DFT results

At the DFT-LDA level, ZrWGe in P4/nmm (remark: doubtful: it includes the strain energy of another functional's geometry) shows a formation energy of -0.5 eV per atom.

According to r2SCAN meta-GGA, LiO2 in P42/mnm has a formation energy of -0.7 eV per atom.

At the rev-vdW-DF2 level, BiAs2SbSe2Te4 in Pm shows a formation energy of -0.1 eV per atom.

At the DFT-LDA level, ZrPtSSe3 in Cm shows a formation energy of -0.9 eV per atom.

According to DFT (PBEsol), Ru3Co2Ag5 in R-3m, No. 166 has a formation energy of 0.8 eV per atom.

According to DFT-LDA, HfZrAl in P63/mmc, No. 194 has a formation energy of -0.3 eV per atom.

At the r2SCAN meta-GGA level, Co5PtCu in I4mm, No. 107 shows a formation energy of 0.0 eV per atom.

At the DFT (PBEsol) level, La3Pb4 in Immm, No. 71 shows a formation energy of -0.5 eV per atom. When La3Pb4 (phase not stated) is measured, the formation enthalpy is -448.1 kJ/mol (direct isoperibol calorimetry).